{"formula": "cubic BAs", "case": "Pd-on-B substitution (Pd_{B})", "xc": "HSE06", "distance from the Pd atom to its nearest neighbour, As (charge 0) [Å]": 2.29, "displacement of the Pd atom from the lattice site (charge 0) [Å]": 0.21, "distance from the Pd atom to its nearest neighbour, As (charge -1) [Å]": 2.27, "displacement of the Pd atom from the lattice site (charge -1) [Å]": 0.12}